With BEEF-vdW on rev-vdW-DF2 geometries, we obtain for an ordered monolayer of the alcohol C10H5F17O (R-OH → RO* + ½ H2, R = 1H,1H,2H,2H-perfluorodecyl) on (111) face of bare nickel (3.21 molecules per square nanometre, with 1 in the computational cell) (remark: not checked against measurements; uncertain by about 0.2 μB) a Δμ_spin of the ferromagnetic slab (coated − uncoated) of 0.1 μB per molecule.